[HSE03] MgPb2S2Se(11-20) (P3m1), 6.1 Å thick film: theoretical band gap = 1.21 eV